Calculated properties

Formula; Space group; System; Theory; Remark; Result
tetragonal iron nickel germanide Fe₄Ni₁₅Ge; P4/mmm; -; r2SCAN+DMFT at 600 K with a fixed double counting, paramagnetic, with an assumed rate for phonons; -; electrical resistivity at 600 K from dynamical mean-field theory 106 μΩ-cm
orthorhombic CrPt₅ intermetallic; Cmmm; (131) surface; DFT-r2SCAN; -; specific surface energy 1.78 J/m²
tetragonal Er₂Ni₂Sn intermetallic; P4/mbm; -; DFT-r2SCAN; -; "shear modulus of elasticity 41 GPa; E 107 GPa"
monoclinic gadolinium molybdenum oxide Gd₂MoO₆; C2/c; -; Boltzmann equation in r2SCAN+U; without scattering by spins; "ratio of the largest to the smallest principal lattice thermal conductivity at room temperature in r2SCAN with a Hubbard U correction 1.41; lattice thermal conductivity along the least conductive direction at room temperature (r2SCAN+U) 2.33 W/(m·K); directionally averaged κL at room temperature (BTE, r2SCAN+U) 2.70 W/(m·K)"
monoclinic AgInSSe; Cc; -; r2SCAN+rVV10, quasi-harmonic to first order; -; "r²SCAN orientation-averaged coefficient of linear thermal expansion at room temperature 3.3 ppm/K; mean linear CTE (300–1000 K, r2SCAN) 3.8 ppm/K; thermodynamic Gruneisen parameter γth at room temperature from the r2SCAN meta-GGA 0.34; isochoric temperature derivative of pressure at room temperature from r2SCAN 0.52 MPa/K; linear thermal expansion coefficient along the a axis at room temperature (r2SCAN) 4.9 ppm/K; r2SCAN b-axis CTE at room temperature 8.0 ppm/K"
Ti3GeO8; P2/m; -; r2SCANh; -; magnetic moment per atom 0.00 μB/atom
triclinic O₈P₂SrVZn; P-1; -; r2SCAN+U; -; atomic volume 12.1 A^3/atom
trigonal calcium niobium oxide Ca₄Nb₂O₉; P-3c1; -; a calculation of effective masses (r2SCAN on HSE06's structure, without spin-orbit coupling); or more; largest principal effective mass of holes 50 m_e